crystal	space group	system	theory	remark	result
hydroxylated α-Al2O3 substrate, (0001) face, bridging OH site density 15.3 nm⁻²	-	reaction O-H* + B2H6 → O-B2H5* + H2 (first ligand exchange), surface cell area 1.37 nm²	HSE06-D3(BJ)//r²SCAN+rVV10	not checked against measurements; other bonds change too	ΔE_rxn from the separated reactants to the separated products 1.06 eV; reaction energy excluding product desorption (separated reactants to adsorbed products) 0.92 eV; energy of desorption of the gaseous product 0.14 eV
elemental silicon (Si)	#227	primary knock-on silicon atom, PKA bonded to 4 Si, 144-atom supercell, T = 0 K, recoil about 3° off [311] and 32° from the direction to a bonded neighbor, impact parameter 1.2 Å with the Si atom 2.0 Å ahead, single trajectory at a PKA energy of 11.9 eV	r²SCAN molecular dynamics	-	PE at 38.67 fs, referenced to the perfect lattice 7.54 eV; PE at 55.06 fs, referenced to the perfect lattice 9.36 eV